Calculated properties

- AgHg2InS4 (space group I-42m): M06 computed band gap 1.50 eV
- Cs4Sn3PbSb4 (space group P3m1), biaxially strained by -0.8% in the (10-10) plane: GW (G0W0@r2SCAN) computed band gap 0.43 eV
- YZrB4 (space group P6/mmm): HSE06 computed band gap 0.00 eV
- Hf3ZrC2N2 (space group P4mm): HSE06 computed band gap 0.00 eV
- YNiSiN (space group P4/nmm), same cell size and shape as LaNiSiN: HSE06 computed band gap 0.00 eV
- HfSi3C4 (space group P-4m2): HSE06 computed band gap 1.41 eV
- MgCd3SSe3 (space group R3m), biaxially strained by -1% in the (0001) plane: DD-RSH-CAM computed band gap 2.33 eV
- LaCoCu2 (space group R3m): HSE06 computed band gap 0.00 eV